- Al2TeSe4 in I4/m: strained cells' stresses (r²SCAN) P-wave modulus (AMSET input) 50 GPa
- Ag2MgGeSe4 in I-4: strained cells' stresses (r²SCAN) P-wave modulus (AMSET input) 70 GPa
- BiInO3 in Pna21: strained cells' stresses (r²SCAN) P-wave modulus (AMSET input) 169 GPa
- CuSe<sub>3</sub>Br in Pmna: strained cells' stresses (r²SCAN+rVV10) P-wave modulus (AMSET input) 43 GPa
- Na<sub>3</sub>BP<sub>2</sub> in P2<sub>1</sub>/c: strained cells' stresses (r²SCAN) P-wave modulus (AMSET input) 40 GPa
- MgAl2SiN4 in I-42m: strained cells' stresses (r²SCAN+rVV10) P-wave modulus (AMSET input) 363 GPa
- MgCd<sub>2</sub>Se<sub>2</sub>S in Cmc2<sub>1</sub>: strained cells' stresses (r²SCAN+rVV10) P-wave modulus (AMSET input) 77 GPa
- CdAlSbSe in I2<sub>1</sub>2<sub>1</sub>2<sub>1</sub>, temperature: 600, bands: hse06, carriers: holes, doping: 19: strained cells' stresses (r²SCAN+rVV10) P-wave modulus (AMSET input) 78 GPa
- LiInS2 in Pna21: strained cells' stresses (r²SCAN) P-wave modulus (AMSET input) 63 GPa
- rock-salt SrPo, temperature: 300, carriers: holes, doping: 19: r²SCAN P-wave modulus (AMSET input) 58 GPa
- HgCd<sub>2</sub>Te<sub>3</sub> in Cmc2<sub>1</sub>: strained cells' stresses (r²SCAN+rVV10) P-wave modulus (AMSET input) 60 GPa
- In2TeSe in P-6m2: strained cells' stresses (r²SCAN+rVV10) P-wave modulus (AMSET input) 45 GPa